Computed values

## Y6GaS4 (Cmcm)
r2SCAN results
average Bader volume of Y: 17.4 Å³
average Bader volume of Ga: 38.8 Å³
average Bader volume of S: 26.9 Å³